Calculated properties

- Th<sub>3</sub>HgC (space group Pm-3m): DFT-r2SCAN reflectivity for light of wavelength 450 nm 59 %, reflectivity for light of wavelength 550 nm 63 %, reflectivity for light of wavelength 633 nm 61 %, reflectivity for light of wavelength 650 nm 61 %
- Sc2MoRu3 (space group Cmmm): DFT-r2SCAN reflectivity for light of wavelength 450 nm 57 %, reflectivity for light of wavelength 550 nm 61 %, reflectivity for light of wavelength 633 nm 61 %, reflectivity for light of wavelength 650 nm 61 %
- ScPt2Ge (space group Cmcm): DFT-r2SCAN reflectivity for light of wavelength 450 nm 50 %, reflectivity for light of wavelength 550 nm 49 %, reflectivity for light of wavelength 633 nm 49 %, reflectivity for light of wavelength 650 nm 49 %
- Y<sub>2</sub>InN (space group P6<sub>3</sub>/mmc): DFT-r2SCAN reflectivity for light of wavelength 450 nm 45 %, reflectivity for light of wavelength 550 nm 48 %, reflectivity for light of wavelength 633 nm 52 %, reflectivity for light of wavelength 650 nm 52 %
- Ni<sub>2</sub>SnGe (space group P-6m2): DFT-r2SCAN reflectivity for light of wavelength 450 nm 48 %, reflectivity for light of wavelength 550 nm 59 %, reflectivity for light of wavelength 633 nm 55 %, reflectivity for light of wavelength 650 nm 55 %
- Hf<sub>2</sub>ZrIr<sub>3</sub> (space group Cmmm): DFT-r2SCAN reflectivity for light of wavelength 450 nm 41 %, reflectivity for light of wavelength 550 nm 47 %, reflectivity for light of wavelength 633 nm 57 %, reflectivity for light of wavelength 650 nm 59 %
- SrRhGe<sub>2</sub> (space group Cmcm): DFT-r2SCAN reflectivity for light of wavelength 450 nm 39 %, reflectivity for light of wavelength 550 nm 47 %, reflectivity for light of wavelength 633 nm 56 %, reflectivity for light of wavelength 650 nm 58 %
- Zr<sub>3</sub>CuAu<sub>2</sub>Al<sub>3</sub> (space group P-62m): DFT-r2SCAN reflectivity for light of wavelength 450 nm 58 %, reflectivity for light of wavelength 550 nm 54 %, reflectivity for light of wavelength 633 nm 57 %, reflectivity for light of wavelength 650 nm 56 %
- BaPtGa<sub>2</sub> (space group Cmcm): DFT-r2SCAN reflectivity for light of wavelength 450 nm 37 %, reflectivity for light of wavelength 550 nm 53 %, reflectivity for light of wavelength 633 nm 56 %, reflectivity for light of wavelength 650 nm 57 %
- Hf<sub>2</sub>TaVGe<sub>2</sub> (space group Immm): DFT-r2SCAN reflectivity for light of wavelength 450 nm 48 %, reflectivity for light of wavelength 550 nm 53 %, reflectivity for light of wavelength 633 nm 56 %, reflectivity for light of wavelength 650 nm 56 %
- Sc<sub>2</sub>CBi (space group R-3m): DFT-r2SCAN reflectivity for light of wavelength 450 nm 49 %, reflectivity for light of wavelength 550 nm 50 %, reflectivity for light of wavelength 633 nm 50 %, reflectivity for light of wavelength 650 nm 50 %
- thiospinel CuIr<sub>2</sub>S<sub>4</sub> (space group Fd-3m): DFT-r2SCAN reflectivity for light of wavelength 450 nm 36 %, reflectivity for light of wavelength 550 nm 36 %, reflectivity for light of wavelength 633 nm 33 %, reflectivity for light of wavelength 650 nm 32 %